Computed values

Formula, Symmetry, Method, Remark, Result
Cs2K2H3Br, Pmmm, r2SCAN+D4, doubtful, directional harmonic mean hole mass ⟨1/mh*⟩⁻¹ 2.089 m₀
MgGa2PbN4, No. 121, GGA-PBEsol, -, directional harmonic mean hole mass ⟨1/mh*⟩⁻¹ 0.218 m₀; isotropic shear modulus μ (Hill approximation) 69.66 GPa; Young's modulus (Voigt–Reuss–Hill average) 179.9 GPa; c11 189.4 GPa; c12 119.8 GPa
Cd2Be2STe3, No. 156, vdW-DF3-opt1, -, directional harmonic mean hole mass ⟨1/mh*⟩⁻¹ 0.264 m₀
BaSiTe3, No. 12, LDA, doubtful, directional harmonic mean hole mass ⟨1/mh*⟩⁻¹ 0.735 m₀
SbAsS2F2, No. 31, r2SCAN+D3(BJ), -, directional harmonic mean hole mass ⟨1/mh*⟩⁻¹ 1.053 m₀
Ca3BeN2O, No. 123, GGA-PBEsol, -, directional harmonic mean hole mass ⟨1/mh*⟩⁻¹ 0.697 m₀; isotropic shear modulus μ (Hill approximation) 49.72 GPa; Young's modulus (Voigt–Reuss–Hill average) 127.7 GPa; c11 189.8 GPa; c12 45.58 GPa
Cd4Zn2S3Se3, No. 156, GGA-PBEsol, -, directional harmonic mean hole mass ⟨1/mh*⟩⁻¹ 0.293 m₀; isotropic shear modulus μ (Hill approximation) 18.83 GPa; Young's modulus (Voigt–Reuss–Hill average) 51.07 GPa; c11 82.39 GPa; c12 46.79 GPa
SrCaCdAsP, Cmc21, SOGGA, -, directional harmonic mean hole mass ⟨1/mh*⟩⁻¹ 0.209 m₀
CdHgSb4S8, C2/m, rVV10, -, directional harmonic mean hole mass ⟨1/mh*⟩⁻¹ 0.548 m₀; isotropic shear modulus μ (Hill approximation) 11.23 GPa; Young's modulus (Voigt–Reuss–Hill average) 30.25 GPa; max. Γ phonon freq. (computed cell) 314.8 1/cm; mixing energy relative to HgSb2S4 and CdSb2S4 in the C2/m structure 8.525 meV/atom; polycrystalline Poisson's ratio ν (Hill average) 0.346
InGa4Sb2P3, No. 8, HSEsol, -, directional harmonic mean hole mass ⟨1/mh*⟩⁻¹ 0.159 m₀; mixing energy relative to InGa4Sb5 and InGa4P5 in the Imm2 structure 43.27 meV/atom
ZrSiC2, No. 156, r²SCAN, doubtful, directional harmonic mean hole mass ⟨1/mh*⟩⁻¹ 0.426 m₀
Cs2SrZn2SeS3, No. 8, r²SCAN, doubtful, directional harmonic mean hole mass ⟨1/mh*⟩⁻¹ 0.871 m₀
SrMoS4, No. 88, r²SCAN, -, directional harmonic mean hole mass ⟨1/mh*⟩⁻¹ 1.342 m₀
B6P, No. 166, GGA-PBEsol, -, directional harmonic mean hole mass ⟨1/mh*⟩⁻¹ 0.717 m₀
MgGa2Se4, No. 111, MS2, doubtful, directional harmonic mean hole mass ⟨1/mh*⟩⁻¹ 0.856 m₀
BiSbS2Te, No. 10, HSE06+D3(BJ), doubtful, directional harmonic mean hole mass ⟨1/mh*⟩⁻¹ 0.403 m₀
LiTa3O8, No. 8, optB86b-vdW, doubtful, directional harmonic mean hole mass ⟨1/mh*⟩⁻¹ 3.916 m₀
PbCdSe2, No. 160, MS-PBEl, -, directional harmonic mean hole mass ⟨1/mh*⟩⁻¹ 0.792 m₀
CsRhSe2, R-3m, revTPSS, -, directional harmonic mean hole mass ⟨1/mh*⟩⁻¹ 0.945 m₀
LuScIn2N4, No. 166, r²SCAN, -, directional harmonic mean hole mass ⟨1/mh*⟩⁻¹ 0.423 m₀
Sr4SeS3, Cmmm, TASK, -, directional harmonic mean hole mass ⟨1/mh*⟩⁻¹ 0.623 m₀
SrSc2HfO6, R3, HISS, doubtful, directional harmonic mean hole mass ⟨1/mh*⟩⁻¹ 2.272 m₀
Cs3RbCa4As2Sb2, No. 107, GGA-PBEsol, doubtful, directional harmonic mean hole mass ⟨1/mh*⟩⁻¹ 1.114 m₀
VMoF6, No. 148, OFR2, -, directional harmonic mean hole mass ⟨1/mh*⟩⁻¹ 3.595 m₀; largest on-site spin moment 2.481 μ_B
Sr4N2HCl, No. 166, r²SCAN, doubtful, directional harmonic mean hole mass ⟨1/mh*⟩⁻¹ 3.250 m₀
BaSrHfS4, No. 11, GGA-PBEsol, -, directional harmonic mean hole mass ⟨1/mh*⟩⁻¹ 1.255 m₀
ZnHfN2, I41/amd, GGA-PBEsol, -, directional harmonic mean hole mass ⟨1/mh*⟩⁻¹ 0.560 m₀
Ga5BP6, No. 25, r²SCAN, -, directional harmonic mean hole mass ⟨1/mh*⟩⁻¹ 0.237 m₀
Sr2InO3H, No. 107, GGA-PBEsol, -, directional harmonic mean hole mass ⟨1/mh*⟩⁻¹ 0.695 m₀
LiNaNb2O6, No. 25, GGA-PBEsol, doubtful, directional harmonic mean hole mass ⟨1/mh*⟩⁻¹ 1.742 m₀
MgZnY4O8, No. 216, optPBE-vdW, -, directional harmonic mean hole mass ⟨1/mh*⟩⁻¹ 1.226 m₀; isotropic shear modulus μ (Hill approximation) 62.04 GPa; Young's modulus (Voigt–Reuss–Hill average) 158.2 GPa; max. Γ phonon freq. (computed cell) 537.1 1/cm; polycrystalline Poisson's ratio ν (Hill average) 0.275; longitudinal sound speed in the polycrystalline material 6.555 km/s
B3NP2, Imm2, LDA, -, directional harmonic mean hole mass ⟨1/mh*⟩⁻¹ 0.291 m₀